{"compound": "Si dangling bond (backed by two O and one Si) with added F near the interface of SiO2 on Si(110)", "system": "1.4 Å deep in a-SiO2, measured from interface 1", "method": "HISS", "remark": "one site in one model; shallow levels aren't counted; a lower structure may be missing", "q for all E_F within the Si band gap [e]": 0.00}